the gas-phase dissociative electron attachment e⁻ + AsEt3 → AsEt2 + C2H5⁻ was studied in ωB97M-V//ωB97X-D3(BJ) (remark: not checked against measurements), where its minimum energy thermochemically required for the reaction at 0 K equals 2.87 eV.
lone Ca atom on a substrate-free pristine 1H-MoTe<sub>2</sub> single layer was studied in rev-vdW-DF2 on r2SCAN+rVV10 geometries (remark: the same calculation in r2SCAN+rVV10 missed its lab check), where its E<sub>ads</sub> at the most favorable site, referenced to the isolated atom, positive for binding equals 0.95 eV and its energy at the penetration transition state, referenced to the free atom equals 1.04 eV.
Within RPBE on r2SCAN geometries, interstitial nickel (Ni<sub>i</sub>) in trigonal C1 Ta2 (No. 164) (remark: not checked against measurements) is found to have a dissolution energy of Ni, referenced to bulk Ni of 3.52 eV.
gaseous SiHCl2 (name: dichlorosilyl radical) was studied in ωB97M-V without VV10//ωB97X-D3(BJ) (remark: not checked against measurements), where its isotropic static electronic polarizability equals 8.53 Å³.
V_Se in free-standing monolayer GeSe (puckered) was studied in rev-vdW-DF2 (remark: not checked against measurements), where its E<sub>f</sub>(q = 0), referenced to bulk Se equals 2.01 eV, its E^f(q = 0) at the Ge-rich limit equals 1.72 eV and its E^f(q = 0) at the Se-rich limit equals 2.01 eV.
Within PBE0-D3(BJ)/SMD//B3LYP-D4, the aqueous cleavage of the Si-O bond of Si(OH)2F-OSiH3 (a cluster model of SiO2) by HF (no further explicit waters, etchant at 1 mol/L, associative path) (remark: this method missed its lab check) is found to have a relative Gibbs energy of the pre-reactive complex (25 °C, separated reactants as zero) of 7.8 kJ/mol, a Gibbs energy of activation for TS1 measured from the separated reactants (Si-F formation and H transfer, 25 °C) of 92.6 kJ/mol, a free energy of intermediate 1 (adduct) at 25 °C with respect to the separated reactants of 7.1 kJ/mol, a relative Gibbs energy of TS2 (hydrogen transfer, 25 °C, separated reactants as zero) of 91.8 kJ/mol, a second-intermediate free energy referenced to the free reactants (adduct, 25 °C) of 27.2 kJ/mol and a relative Gibbs energy of the post-reaction complex (25 °C, separated reactants as zero) of -2.5 kJ/mol.
polar orthorhombic (Pca21) ZrO<sub>2</sub> with Mg on 3.12% of the cation sites and compensating vacancies on 1.56% of the O sites (epitaxial constraint: polar phase (111), biaxial strain -3%, orientation of lowest energy for this phase, 1 SQS, Zr<sub>31</sub>MgO<sub>63</sub>) was studied in r2SCAN+rVV10 (remark: not checked against measurements), where its relative energy (polar Pca2_1 film = 0) equals 0.0 meV per formula unit.
Within r2SCAN+rVV10, the etch step (*Si)GeH2(OH) + H2O(g) → *SiH + GeH2(OH)2(g) (H2O breaking the last Ge-Si back bond) on Si(111), with one H on each top Si atom (1.15 nm² cell) (remark: not checked against measurements; the reference surface relaxed to a lower form) is found to have an adsorption energy of the pre-reaction complex (negative if exothermic) of -0.36 eV, a net energy change from isolated reactants to isolated products of 0.13 eV, a reaction energy from separated reactants to adsorbed products of -0.03 eV and an E<sub>des</sub> of the gaseous product of 0.16 eV.
Within ωB97M-V//r2SCAN+rVV10, atomic I adsorbed on hydroxylated α-Al2O3(0001), with 15.3 bridging OH per nm² (0.73 adsorbates per nm²) (remark: not checked against measurements) is found to have an adsorption energy E<sub>ads</sub> (negative = exothermic) of -0.63 eV and an adsorption energy relative to ½ I2 of 0.27 eV.
Within harmonic transition-state theory on RPBE//rev-vdW-DF2, the reaction Al(CH3CH(CH2)CH3)3* → Al(CH3CH(CH2)CH3)2* + CH3CH(CH2)CH3* on Al-terminated θ-CuAl2(001) precovered with 15.9 Al per nm² (1.83 nm² surface supercell) (remark: the surface itself rearranges; a bond is so stretched that an adsorbate may be little more than its pieces; an adsorbed state may be short-lived; no saddle was found on the path; may be too fast, as any rise to the separated fragments isn't counted; the reactant is unbound in this method, so this means little) is found to have a log10 k<sub>fwd</sub> (s⁻¹) at 200 °C of 13.0, a log10 k<sub>fwd</sub> (s⁻¹) at 300 °C of 13.1 and a log10 k<sub>fwd</sub> (s⁻¹) at 400 °C of 13.1.
the reaction Mo(CH3NCH2)(N(CH3)2)3* → Mo(N(CH3)2)3* + CH3NCH2* on Mo(111) was studied in harmonic transition-state theory on rev-vdW-DF2 (remark: this method missed its lab check on barriers), where its log10 k<sub>fwd</sub> (s⁻¹) at 200 °C equals 12.4, its log10 k<sub>fwd</sub> (s⁻¹) at 300 °C equals 12.5, its log10 k<sub>fwd</sub> (s⁻¹) at 400 °C equals 12.5 and its log10 of the reverse rate constant in s⁻¹ at 300 °C, per site at unit coverages equals -9.2.
Within hybrid DFT (HSE06), the tetragonal P42/nmc phase of HfO<sub>2</sub> with La (6.25% of cation sites) and Sc (6.25% of cation sites), charge-balanced by vacancies on 3.12% of the O sublattice (no applied stress, one SQS realization with cell contents Hf<sub>28</sub>La<sub>2</sub>Sc<sub>2</sub>O<sub>62</sub>) (remark: not checked against measurements; the tetragonal cell is distorted, and is tetragonal only on average) is found to have a tr(ε<sub>∞</sub>)/3 of 4.39.
Within rev-vdW-DF2, SiH<sub>2</sub>SiH<sub>2</sub>(ads) → 2 SiH<sub>2</sub>(ads) on Mo<sub>5</sub>Si<sub>3</sub>(110) with Si termination (remark: the saddle has no imaginary mode on a rigid slab) is found to have a transition-state Si–Si bond length for the bond being broken of 2.94 Å, a q<sub>ads</sub>(TS), net Bader charge of -0.41 e and a ZPE correction to the forward barrier of -0.05 eV.
H<sub>2</sub>O over a complete fcc-hollow H adlayer on Co(0001) (non-dissociative adsorption, θ = 1.19 nm⁻²) was studied in vdW-DF2 (remark: not checked against measurements), where its adsorption energy E<sub>ads</sub> (negative = exothermic) equals -0.13 eV.
Within r2SCAN+rVV10, the etch step (*N)2(*NH)Si(NH2) + HF(g) + H2O(g) → (*N)2SiF(NH2)···*NH2 + H2O(g) (HF adding across the Si-N back bond (to *NH), with H2O as the proton's relay) on β-Si<sub>3</sub>N<sub>4</sub>(0001) with surface densities of 6.0 NH<sub>2</sub>/nm² and 6.0 NH/nm² (surface unit cell of 1.50 nm²) is found to have a d(Si–F) of the new bond in the product of 1.83 Å and a d(N–H) of the new bond in the product of 1.06 Å.
the dissociation of gaseous Nb(OH)3 into Nb(OH)2 and OH was studied in ωB97M-V//ωB97X-D3(BJ) (remark: not checked against measurements; a ground state's spin is unsure), where its bond dissociation energy D_0 equals 4.62 eV.
Within PBEsol ΔSCF on HSE06 geometries, a Si atom (bonded to 4 O at 1.61 to 1.62 Å; 4.7 Å into the amorphous SiO2 from the interface at the C face (000-1) of 4H-SiC) in a stack of SiO2 on the polar faces of 4H-SiC (model 2) (remark: atoms' shifts narrowly missed their lab check; one small model of the interface; the frozen core made Si's shifts 12% too large in test molecules; includes this model's interface dipole) is found to have a Si 2p core-level shift with respect to the mean binding energy in the 4H-SiC interior of 2.72 eV, a Si 2p binding energy shift due to initial-state effects, relative to the average inside the 4H-SiC of 1.18 eV and a Si 2p final-state shift vs. the mean BE inside the 4H-SiC of 1.54 eV.
Within ωB97M-V without VV10//ωB97X-D3(BJ), gaseous CHFClI (name: chlorofluoroiodomethane) (remark: not checked against measurements) is found to have an isotropic static electronic polarizability of 9.49 Å³.
An In atom (neighbours O at 2.06, 2.09, 2.13, 2.18 and 2.27 Å; nearest metal Ga at 2.95 Å; 5.28 Å from the defect) at an O vacancy holding one H (charge 0; as H on metal; the missing O was bonded to 2 In and 1 Zn; nearest metals In at 1.9 Å, In at 2.2 Å, Zn at 2.4 Å, Ga at 3.4 Å and Ga at 3.6 Å) in amorphous-phase InGaZnO<sub>4</sub> was studied in DFT (r2SCAN) (remark: not checked against measurements; a learned potential made the glass; it may ionize in a larger cell; this method's Ga and In couplings were 30 to 70% too small in two measured radicals; the isotropic part lacks core polarization; this form is never the stable one in HSE06), where its isotropic ¹¹⁵In HFCC equals 103 MHz, its smallest-magnitude principal value of the ¹¹⁵In hyperfine tensor equals 102 MHz, its ¹¹⁵In A-tensor principal value (middle by absolute value) equals 102 MHz and its principal hyperfine parameter A<sub>ii</sub> of ¹¹⁵In (largest in magnitude) equals 106 MHz.
neutral loss of CO on electron ionization of gaseous MoCl(CO) (products: MoCl⁺ + CO + 2 e⁻) was studied in CCSD(T)//ωB97X-D3(BJ) (remark: not checked against measurements), where its minimum energy thermochemically required for the reaction at 0 K equals 9.55 eV.
Within r2SCAN with semicore states, an In atom (bonded to 5 O at 2.02 to 2.23 Å) in a-In–Ga–Zn–O with cation ratio In:Ga:Zn = 2:1:1 (quenched, defect-free, sample ID 6) (remark: such values missed their lab check, which had only other elements; a learned potential made the glass) is found to have a ¹¹⁵In C_Q of 302 MHz.
Within RPBE//rev-vdW-DF2, the surface reaction Al(N(CH<sub>3</sub>)<sub>2</sub>)2(ads) → Al(N(CH<sub>3</sub>)<sub>2</sub>)(ads) + N(CH<sub>3</sub>)<sub>2</sub>(ads) on NiAl(110) with Al/Ni termination (remark: this method puts whole depositions too far uphill) is found to have a reaction energy with each species adsorbed separately of 0.53 eV.
Within ωB97M-V/SMD//B3LYP-D4 with 12 explicit outer waters, [Y(C<sub>2</sub>H<sub>5</sub>O<sub>7</sub>P<sub>2</sub>)(OH)(H<sub>2</sub>O)<sub>6</sub>]- in aqueous media (dodecahedral, singlet, ligand bound by 1 phosphoryl O, protonated at alcohol O and phosphoryl O; ligand, in any protonation state: 1-hydroxyethane-1,1-diphosphonate) is found to have a total outer-water charge (IAO) of -0.45 e.
The reaction Si-O + H2O → Si-OH + H-O of one molecule with one Si-O bond in a-SiOₓ (x = 1.75, Si<sub>40</sub>O<sub>70</sub> model) (at one typical 1.62 Å bond of the attacked SiO4 unit, leaving O shared by 2 Si with a bond angle of 125°, transition-state values) was studied in r2SCAN+rVV10 (remark: the glass is a bond-switching model; the highest of 2 saddles), where its imaginary frequency ν‡ with the rest of the glass network frozen equals 696 1/cm, its distance of the departing oxygen atom from the attacked silicon atom equals 1.84 Å, its Si(attacked)–O(molecule) distance equals 1.81 Å, its r(O_mol···H_transferred) equals 1.29 Å and its distance between the leaving O and the transferred H equals 1.14 Å.
Within r2SCAN-D4//ωB97X-D3(BJ), the reactant complex of the gas-phase protolysis ScCl3 + (CH3)2NNH2 → Sc(CH3N(CH3)NH)Cl2 + HCl (singlet) (remark: not checked against measurements) is found to have an enthalpy change from the free reactants at 298 K of -178.6 kJ/mol.
Within PBEsol + Boltzmann transport with a constant mean free path, hexagonal In1 Lu1 Pt1 (No. 189) (DFT-r2SCAN optimised crystal structure) (remark: the same calculation in r2SCAN missed its lab check; so anisotropic that a polycrystal's value can lie far from the mean) is found to have an apparent carrier concentration from the magnitude of the mean Hall coefficient at 295 K of 1.30 ×10²² cm⁻³ and a Hall mobility per nm of mean free path at 295 K of 3.16 cm²/Vs.
Within BEEF-vdW on rescaled rev-vdW-DF2 geometries, Cu in place of one Al atom 5.5 Å below the Al-terminated γ-TiAl(110) surface (indices of the four-atom cell) (remark: the same calculation in rev-vdW-DF2 missed its lab check on pure metals) is found to have an energy to replace one aluminum atom with copper using the elemental solids as reservoirs of 0.73 eV.
Within scalar-relativistic CCSD(T), an isolated pair of neutral Ge and Y atoms (lowest electronic state found, relative to the separate atoms) (remark: not checked against measurements) is found to have an E<sub>int</sub> at R = 1.5 Å of 18.76 eV, an E<sub>int</sub> at R = 1.8 Å of 4.353 eV, an E<sub>int</sub> at R = 2 Å of 0.701 eV and an E<sub>int</sub> at R = 2.2 Å of -0.879 eV.
Migration of the copper interstitial in trigonal N1 Ta2 (No. 162) was studied in DFT (r2SCAN), where its net atomic charge of Cu from Bader analysis, lowest-energy state equals -0.99 e, its magnetic moment of the copper atom in the minimum-energy configuration equals 0.0 Bohr magnetons, its relaxation volume in the lowest-energy state equals 11.3 Å³, its d<sub>min</sub>(Cu-Ta) in the lowest-energy configuration equals 2.35 Å and its d<sub>min</sub>(Cu-N) in the lowest-energy configuration equals 2.55 Å.
tetragonal In1 Ru1 Sc2 (No. 123) was studied in r2SCAN + Boltzmann transport with electron-phonon scattering (remark: this method missed its lab check), where its ρ<sub>a</sub>(295 K), phonon-limited equals 18.0 μΩ·cm, its phonon-limited electrical resistivity along c at 295 K equals 8.87 μΩ·cm, its electron-phonon resistivity ρ<sub>e</sub>-ph at 295 K (inverse of the orientationally averaged conductivity) equals 13.4 μΩ·cm and its electron mean free path λ at 295 K, from the ρλ product and the phonon-limited resistivity equals 13.4 nm.
Within hybrid DFT (HSE06), a native hafnium interstitial (Hf<sub>i</sub>) in monoclinic HfO<sub>2</sub> (No. 14) (charge -1, spin 1/2, about C1 symmetry, nucleus: Hf with 7 O at 2.03 to 2.27 Å, 5.09 Å from the atom with the most spin) (remark: hardly checked against measurements for such a metal; the orbital term is left out, and may be large; the isotropic part lacks core polarization) is found to have a ¹⁷⁷Hf A-tensor eigenvalue of smallest magnitude of 10.4 MHz, a hafnium-177 hyperfine interaction tensor eigenvalue with the middle absolute value of 11.2 MHz and a ¹⁷⁷Hf A-tensor eigenvalue of largest magnitude of 11.6 MHz.
(O<sub>2</sub>)_i in a-GaZnO (Ga:Zn = 2:1) (charge -1, as a superoxide ion, with O bonded to Zn at 2.06 Å, and O bonded to Zn at 2.15 Å, Zn at 2.29 Å) was studied in DFT (r2SCAN) (remark: a learned potential made the glass), where its oxygen–oxygen bond length equals 1.334 Å, its largest harmonic vibrational wavenumber with only the defect atoms free to move equals 1151 1/cm and its ⟨q<sub>Bader</sub>⟩ of those O atoms equals -0.41 e.